Simulation summary

formula	symmetry	system	theory	remark	result
non-crystalline In-Ga oxide of metal composition In:Ga = 1:1	-	12 non-hydroxyl O atoms (those within 4 Å of the defect) at interstitial H (charge -1; as a hydroxyl; nearest metals Ga at 2.3 Å, In at 2.6 Å, In at 2.7 Å, Ga at 2.7 Å and Ga at 2.7 Å)	r2SCAN	not checked against measurements; a learned potential made the glass; metals trap two of the electrons, and in HSE06 such forms are almost never as stable as charge +1; includes a lasting rearrangement of the glass; without the cell's charged background, about 0.2 eV higher per unit of positive charge	mean O 1s binding energy shift in the initial-state approximation, relative to the same atoms without the defect 0.02 eV
reaction Rh(C2H4)2(acac)* → Rh(C2H4)(acac)* + C2H4* on Rh(111) precovered with 7.6 CO per nm²	-	1.57 nm² cell, acac: acetylacetonate	optB88-vdW//rev-vdW-DF2	the same calculation in rev-vdW-DF2 missed its lab check on clean surfaces' barriers; the barrier may be far too high, as the path may not begin at the reactant's lowest pose; a lower path may have been missed; no saddle was found on the path	proposed-path barrier height above the adsorbed initial state 0.65 eV
the reaction ZrCp2Cl2* → ZrCpCl2* + (Cp)* on Al-terminated D023-ZrAl3(110)	-	-	optB88-vdW//rev-vdW-DF2	the same calculation in rev-vdW-DF2 missed its lab check; DFT didn't follow the whole path	energy barrier for the surface reaction from the adsorbed initial state 1.17 eV; transition-state energy referenced to the vapour-phase reactant 0.07 eV
hexagonal Ru	P63/mmc, No. 194	cleavage along a (0001) plane doped with Pd at Ru sites, 3.95 Pd atoms/nm² (1 per 4 primitive surface cells), charge-neutral supercell, cleaved between atomic layers 2.13 Å apart	r2SCAN	not checked against measurements	relaxed cleavage energy (sum over both faces) 5.14 J/m2
α-cristobalite SiO2(101) at a hydroxyl coverage of 4.9 nm⁻² (one OH per silanol Si)	-	reaction O-SiH2(NEt2)* + N2H4 → O-SiH2(NHNH2)* + HNEt2 (co-reactant's ligand exchange; following O-H* + SiH2(NEt2)2 → O-SiH2(NEt2)* + HNEt2; the grafted Si is bonded to one O of the surface), in-plane supercell area of 1.63 nm²	transition-state theory on HSE06-D3(BJ)//r2SCAN+rVV10	r2SCAN+rVV10 missed its lab check on barriers; a higher saddle may lie on the way; the products lie above the transition state	log10(k/s⁻¹) from the adsorbed state at 300 °C 4.4; log10(k/s⁻¹) from the adsorbed state at 400 °C 5.4
InN(000-1):H	-	reaction GaH(g) + H* → GaH2* (insertion in a surface bond) at a surface N atom, θ(H) = 3/4, in-plane cell area 1.30 nm²	HSE06-D3(BJ)//r2SCAN+rVV10	not checked against measurements	reactant adsorption energy (negative if bound) -1.72 eV; overall reaction energy, from the separated reactants to the product -1.52 eV
Si	-	B(Si)–Au(Si) center, net magnetization 1 μB (q = +1), 2 μB (q = 0)	HSE06	the spin is unsure	trap level Et − Ev (+/0) 0.26 eV; trap depth Ec − Et (+/0) 0.88 eV
4H-SiC	-	V(C)–N(C) center, hexagonal and quasi-cubic C sites, net spin 0 μB at charge +1 and 1 μB at charge 0, metastable configuration at charge 0	r2SCAN	-	mass-weighted displacement ΔQ between charge states +1 and 0 2.40 amu^½ Å; maximum atomic displacement between charge states +1 and 0 0.30 Å
first transition state for breaking the Si-N bond between Si(CH3)(NH2)2 and NHSiH3 (SiCN cluster model) by OH⁻ in the presence of N(CH3)4⁺ in water	-	3 further explicit waters, etchant at 1 mol/L, its parts already together, associative path; at this point: Si-O forms	ωB97M-V/SMD//B3LYP-D4	-	Si-N Wiberg bond order (bond to the leaving group) 0.76; charge of the central Si in Knizia's intrinsic atomic orbital scheme 1.64 e; intrinsic atomic orbital (IAO) charge of the departing nitrogen -1.18 e; WBI of the forming Si–O bond 0.16
gas-phase dissociation AsCl2(OiPr)⁻ → AsCl2 + OiPr⁻	-	-	ωB97M-V//ωB97X-D3(BJ)	not checked against measurements	dissociation energy D_0 2.86 eV
added chlorine atom in amorphous TiN	-	in one cell, at the highest saddle of the easiest endless path, with nearby atoms Ti 2.23, Ti 2.39, Ti 2.46, Ti 2.54, N 2.55, Ti 2.66, Ti 2.76 Å away, without zero-point energy	r2SCAN	not checked against measurements; the glass itself settled at a site, which makes this unsure; a site's energy may be too low, if the glass itself settled; a most stable site has a host atom moved to another place, and a lower one may have been missed; one hop may have a higher saddle; the chain of hops may not join up in DFT; for H in metallic glasses such barriers are mostly above the measured ones; a learned potential made the glass	Ea,diff 4.65 eV
a regular Si-Si bond near the interface of SiO2 on relaxed Si0.25Ge0.75(001)	-	0.7 Å into the Si0.25Ge0.75 from interface 2, total charge 0, reaction: Si-Si + NH3 → Si-NH2 + H-Si	r2SCAN	one path at one site in one model; an end point may not be fully relaxed; the path dips below its start; only H's modes are counted; not checked against measurements	ZPE correction to the forward barrier (H) -0.183 eV; zero-point energy correction to the forward activation energy, with deuterium -0.129 eV; ΔE_ZPE,rev (H) -0.057 eV; ZPE correction to the reverse activation energy (D) -0.040 eV; ZPE correction to the reaction energy (H) -0.126 eV; difference in zero-point energy between products and reactants, with deuterium -0.089 eV
monolayer of MoS2, then modified (S replaced by 2 O: 2.9 per nm²)	-	recoil ejection of MoO from the surface, outward normal recoil of the entire MoO group, E = 9.188 eV (1 Mo-S + 3 Mo-O bonds to the substrate, Mo depth 1.53 Å from the topmost atom), 1.40 nm² lateral cell, 0 K, 1 trajectory, ejected fragment = kicked atoms + ligands carried along − any that split off	r2SCAN molecular dynamics	-	fragment magnetic moment from atomic-sphere integration, t = 14.53 fs 1.05 μ_B; fragment magnetic moment from atomic-sphere integration, t = 29.45 fs 1.74 μ_B; fragment magnetic moment from atomic-sphere integration, t = 46.9 fs 1.89 μ_B; fragment magnetic moment from atomic-sphere integration, t = 67.9 fs 2.20 μ_B; fragment magnetic moment from atomic-sphere integration, t = 91.9 fs 2.42 μ_B; fragment magnetic moment from atomic-sphere integration, t = 118.9 fs 2.43 μ_B
non-crystalline Ga-Zn oxide of metal composition Ga:Zn = 1:1	-	O atom (bonded to 1 Ga and 2 Zn at 1.83 to 1.90 Å), quenched structure 3, no defects	HSE06 on r2SCAN geometries	such values missed their lab check; a learned potential made the glass; the sign means little, as η is near 1	¹⁷O quadrupole coupling constant (C_Q) 4.34 MHz
aminated monoclinic HfO2(001), with 3.8 bridging NH2 and 3.8 bridging OH per nm²	-	C atom (bonded to 3 H and N; one of 8 alike) of intact adsorbed Hf(NMe2)4, coverage 0.95 per nm²	r2SCAN ΔSCF on r2SCAN+rVV10 geometries	its lab check passed, but had no case like this; the surface is metastable, as it has a lower form; at best metastable, as a reacted form is lower	C 1s binding energy (referenced to the vacuum level of the adsorbate-free surface, calibrated to one measured line) 289.46 eV
Bi2 cluster adsorbed on the bare WC(0001) surface with W termination	-	most favorable lying-down configuration	r2SCAN+rVV10	-	shortest Bi-Bi distance in the cluster 3.36 Å; d_min(W_surf) 2.81 Å; Σq_Bader over the cluster atoms -0.41 e; net Hirshfeld spin moment of the cluster 0.0 μ_B; cluster adhesion energy referenced to the unrelaxed gas-phase cluster in its supported shape (positive means bound) 7.00 eV
non-crystalline In-Zn oxide of metal composition In:Zn = 1:5	-	Zn atom (bonded to 4 O; 2.54 Å from the defect) at an O vacancy with one H 2.2 Å away (charge -1; as H on metal; the missing O was bonded to 4 Zn; the metals nearest to the vacant site are Zn at 1.6 Å, Zn at 1.6 Å, Zn at 1.9 Å, Zn at 2.3 Å and Zn at 3.4 Å)	LAK on r2SCAN geometries	such values missed their lab check; a learned potential made the glass; it may ionize in a larger cell; metals trap two of the electrons, and in HSE06 such forms are almost never as stable as charge +1	⁶⁷Zn C_Q 24.2 MHz
the reaction CHC(C)NH2* → CHC(C)NH* + H* on Co/Si-terminated CoSi2(110)	-	-	harmonic transition-state theory on r2SCAN+rVV10//rev-vdW-DF2	the same calculation in rev-vdW-DF2 missed its lab check on barriers	lg(k_fwd/s⁻¹) at 200 °C 6.6; lg(k_fwd/s⁻¹) at 300 °C 7.6; lg(k_fwd/s⁻¹) at 400 °C 8.3; log10 of the reverse rate constant in s⁻¹ at 300 °C, per site at unit coverages 2.2
AA-stacked bilayer 1T-CaI2	-	registry given bottom first, anions in caps	HSE06 on r2SCAN+rVV10 geometries	not checked against measurements	Ev(Γ) vs. top-surface vacuum level -7.357 eV; contribution of layer 1 from the bottom to the valence band maximum 50 %; contribution of layer 2 from the bottom to the valence band maximum 50 %; vacuum-aligned CBM at M (top-side vacuum reference) -2.465 eV; contribution of layer 1 from the bottom to the conduction band minimum 50 %; contribution of layer 2 from the bottom to the conduction band minimum 50 %
a-InGaZnO (In:Ga:Zn = 4:2:3)	-	In atom (bonded to 6 O; 3.79 Å from the defect) at an O vacancy holding one H (charge -1; as H on metal; the missing O was bonded to 1 In, 1 Ga and 2 Zn; nearest metals Zn at 1.6 Å, Ga at 1.7 Å, Zn at 2.0 Å, In at 2.6 Å and Zn at 3.2 Å)	LAK on r2SCAN geometries	such values missed their lab check, which had only other elements; a learned potential made the glass; it may ionize in a larger cell; metals trap two of the electrons, and in HSE06 such forms are almost never as stable as charge +1	¹¹⁵In NQCC (C_Q) -188 MHz
beta-Ga2O3	-	O(i)–Hf(Ga) center, charge +1, on the Ga site with 6 O at 1.94 to 2.07 Å and the O site with 3 Ga at 1.84 to 1.94 Å, atom: O with 1 O at 1.54 Å, 1 Ga at 2.05 Å and 1 Hf at 2.12 Å, part of the defect	PBEsol ΔSCF on r2SCAN geometries	such values missed their lab check; less sure, as charge may have moved towards the hole	O 1s core-level shift with respect to the site-averaged pristine bulk value 1.71 eV
AlN	-	Li(Al)–Hf(Al) center, charge +1, spin 1, about Cs symmetry, nucleus: N with 4 Al at 1.87 to 1.90 Å, 2.91 Å from the atom with the most spin, mean of 2 alike	PBEsol on HSE06 geometries	-	isotropic ¹⁴N hfcc 1.00 MHz; axial part b of the ¹⁴N hyperfine interaction (A∥ = a_iso + 2b) 1.67 MHz; e²Qq/h (¹⁴N) 0.26 MHz; Voronoi spin population of the atom 0.063 electrons
non-crystalline In-Zn oxide of metal composition In:Zn = 5:1	-	O atom (bonded to 4 In; 1.97 Å from the defect) at an O vacancy holding one H (charge +1; as H on metal; the missing O was bonded to 3 In and 1 Zn; nearest metals In at 1.8 Å, In at 2.0 Å, Zn at 2.2 Å, In at 2.4 Å and In at 3.4 Å)	r2SCAN	such values missed their lab check; a learned potential made the glass; includes a lasting rearrangement of the glass	¹⁷O quadrupole coupling constant (C_Q) 2.50 MHz; quadrupolar asymmetry 0.86
an S vacancy with added Cl near the interface of amorphous Al2O3 on monolayer MoS2	-	1.5 Å into the monolayer MoS2 from interface 1	HSE06+D3(BJ)	one site in one model; this method missed its lab check	isotropic Mo-95 hyperfine coupling constant of the atom with the largest spin density, charge state -1 39.6 MHz
a-SiO2/a-InGaZnO4 stack	-	added O atom (bonded to 1 Zn at 1.88 Å, 1 Ga at 1.90 Å and 1 In at 2.01 Å; 1.8 Å into the amorphous InGaZnO4 from the interface) at interstitial O (charge -2; 1.8 Å into the amorphous InGaZnO4 from the interface) in a stack	HSE06	one small model of the interface; includes a wider rearrangement of the stack	net charge on O from ground-state IAO population analysis -1.02 e
amorphous Ga-Zn oxide (Ga:Zn = 1:5)	-	Zn atom (bonded to 4 O; 3.63 Å from the defect) at an O vacancy (charge +2; the missing O was bonded to 1 Ga and 2 Zn; nearest metals Zn at 2.0 Å, Zn at 2.7 Å, Ga at 2.7 Å, Zn at 2.8 Å and Zn at 3.0 Å)	LAK on r2SCAN geometries	such values missed their lab check; a learned potential made the glass; includes a lasting rearrangement of the glass	⁶⁷Zn C_Q 41.5 MHz
zinc-blende GaP	F-43m	Cd on Ga's site next to Zn on Ga's site, charge -1, spin 1/2, about Cs symmetry, nucleus: P with 2 Ga at 2.31 Å, 1 Zn at 2.36 Å and 1 Cd at 2.55 Å, with the most spin	PBEsol on HSE06 geometries	the isotropic part lacks core polarization; in a test radical the isotropic part was over 25% off the all-electron value	isotropic ³¹P hyperfine coupling constant 49.5 MHz; anisotropic part of the ³¹P hyperfine tensor, (A∥ − a_iso)/2 74.1 MHz
pristine TiN (100) facet	-	Cl atom (bonded to Si, and to Ti of the surface; Cl-Si 2.35 Å, Cl-surface Ti 2.52 Å; one of 2 alike) of intact adsorbed SiMeCl3, coverage = 0.86/nm2	RPBE ΔSCF on r2SCAN+rVV10 geometries	not checked against measurements; at best metastable, as a reacted form is lower	core-level Cl 2p3/2 binding-energy shift (relative to Cl bonded to Si in gaseous SiMeCl3, after adding the adsorbate-free surface's work function) -4.07 eV
SiH4* → SiH3* + H* on O-precovered, Si-terminated tetragonal WSi2(112) (14.5 O/nm²)	-	in-plane cell area 1.24 nm²	r2SCAN+rVV10//rev-vdW-DF2	the same calculation in rev-vdW-DF2 missed its lab check on clean surfaces' barriers; the layer has a lower arrangement that the search missed; the barrier may be too high, as the path starts above the reactants' lowest state; the surface itself rearranges; the layer rearranges into a higher form than its reference, and a lower one may exist; may include a further rebuilding of the surface; it binds differently on the clean surface	transition-state energy relative to that on the clean surface, both referenced to the gas phase 1.73 eV
hexagonal BN	-	C(N)–C(N) center, at the measured lattice, charge -1, spin 1/2, about C2v symmetry, nucleus: B with 3 N at 1.43 to 1.46 Å, 2.91 Å from the atom with the most spin, mean of 2 alike	HSE06	-	¹¹B quadrupolar coupling constant CQ 3.68 MHz; η_EFG 0.17; Voronoi spin population of the atom -0.002 electrons; site-projected net spin of p character (PAW sphere) -0.002 electrons
the aqueous cleavage of the Cd-S bond of Cd(OH)(H2O)2-SH (a cluster model of CdS) by H3PO4	-	3 further explicit waters, etchant at 1 mol/L, an alternative to the lowest path found, a path on which the metal first binds the new group	ωB97M-V/C-PCM//B3LYP-D4	this method missed its lab check; the metal has fewer neighbors than in many solids, so may react far more easily than its film; the metal may hold too few waters; ωB97M-V's barriers on metals are below measured ones	Gibbs free energy barrier at 25 °C (largest rise from the reactants or any preceding minimum) 66.1 kJ/mol
gaseous GaI2	-	name: gallium diiodide	binary-encounter-Bethe (BEB) theory on Hartree-Fock orbitals with an ωB97M-V threshold	this method missed its lab check	total electron-impact ionization cross section at the peak 13.5 Å²